First-principles data

compound & system & method & remark & result \\
\hline
dissociation of adsorbed MoOF$_4$ into adsorbed MoF$_4$ and O on CO-precovered Mo(110) (10.7 CO per nm²) & 1.12 nm² of surface per periodic cell & r2SCAN+rVV10//rev-vdW-DF2 & the same calculation in rev-vdW-DF2 missed its lab check on clean surfaces' barriers; a ligand has nearly left the adsorbed molecule; the barrier may be far too high, as the path may not begin at the reactant's lowest pose; the saddle has no imaginary mode on a rigid slab & transition-state energy relative to the adsorbed reactant 0.62 eV \\
reaction Ni(CH2CHCH2)(Cp)* → Ni(cyclo[CCHCHCHCH])(CH2CHCH2)* + H* on Si-terminated NiSi2(111) precovered with 7.8 Cl per nm² & 1.15 nm² of surface per periodic cell & optB88-vdW//rev-vdW-DF2 & the same calculation in rev-vdW-DF2 missed its lab check on clean surfaces' barriers; the surface itself rearranges; the layer rearranges into a higher form than its reference, and a lower one may exist; a lower path may have been missed & transition-state energy relative to the adsorbed reactant 2.27 eV; E$_{TS}$ − E(gas-phase reactant) 1.42 eV \\
AlFI$_3$* → AlFI$_2$* + I* over the clean Al-terminated D023-ZrAl$_3$(110) surface & - & RPBE//rev-vdW-DF2 & - & transition-state energy relative to the adsorbed reactant 0.51 eV \\
reaction Ru(Me-amd)2(CO)2* → Ru(Me-amd)(CO)2* + Me-amd* on Ru(10-15) precovered with 17.7 Si per nm² & 1.69 nm² cell, Me-amd: N,N'-dimethylacetamidinate & rev-vdW-DF2 & this method missed its lab check on clean surfaces' barriers; the surface itself rearranges; the layer is metastable; DFT didn't follow the whole path & transition-state energy relative to the adsorbed reactant 0.31 eV; E$_{TS}$ − E(gas-phase reactant) -2.09 eV \\